[r2SCAN, of the electrons alone, at long wavelengths] SiO2 [P6_1]: birefringence = 0.005, refractive index = 1.460; vs measured: SiO2 (amorphous): refractive index 1.45 (infrared); SiO2 (quartz (amethyst), P3121): size of the birefringence 0.009 (single crystal)
[Boltzmann equation in r2SCAN] schafarzikite-type MgSb2O4, temperature: 300: mean lattice thermal conductivity at 300 K by the Boltzmann equation in r2SCAN = 4.56 W/(m K), lattice thermal conductivity in its worst direction at 300 K by the Boltzmann equation in r2SCAN = 3.63 W/(m K), ratio of the best direction's lattice thermal conductivity to the worst's at 300 K by the Boltzmann equation in r2SCAN = 1.77, mean width of the phonons, as a share of their frequency, in r2SCAN at 300 K = 1.7 %, share of the lattice thermal conductivity that is tunnelling between modes in r2SCAN at 300 K = 7.00 %
[r2SCAN+rVV10] TaOsAs [Pnma], (210) surface: work function = 4.79 eV
[hybrid DFT (HSE06)] NaMgBr3 [R-3]: frequency of the strongest Raman line in HSE06 = 149 cm⁻¹, scattering efficiency of the strongest Raman line above 50 cm⁻¹ in HSE06 = 24.9 10⁻⁹ per cm and steradian, scattering efficiency of all the Raman lines above 50 cm⁻¹, longitudinal ones aside, in HSE06 = 52.3 10⁻⁹ per cm and steradian, share of the strongest Raman line in the spectrum's area, in HSE06 = 48 %, highest vibration at Γ, without the longitudinal shift, in HSE06 = 267 cm⁻¹
[BSE on r2SCAN] CuNOF4 [I4cm]: linear dichroism of the O K edge = 14.87 Mb, depth of the O K edge's first peak under the conduction band by the Bethe-Salpeter equation = 4.9 eV
[hybrid DFT (HSE06)] PbGa2O5 [Cmcm]: theoretical band gap = 2.35 eV
[DFT (r2SCAN)] FeNiB2 [P21/m], (210) surface: surface energy = 1.93 J/m2
[DFT (r2SCAN)] CsClF2 [R-3m]: net moment = 0.00 μB/atom